| Formula | Symmetry | Method | ΔE relative to P21/c [meV per atom] |
|---|---|---|---|
| monoclinic strontium orthogermanate | No. 11 | rigid-ion Morse (force field) | 83.14 |